a-SiO2 slab with 4.1 surface OH per nm², GaCl3 adsorbed on a full inhibitor layer of (dimethylamino)trimethylsilane (bound by SiMe3(NMe2) + H* → SiC3H9* + C2H7N; 2.8 per nm²), 1.45 nm² supercell by r²SCAN+rVV10 (remark: one patch of a glass that a learned potential made; the slab has a lower form) → shortest Ga–C distance between the molecule and an inhibitor (Ga in the molecule, C in the inhibitor) 2.39 Å, precursor Ga height above the top non-hydrogen atom of the undisturbed layer 0.1 Å, Q_Bader(adsorbate) -0.11 e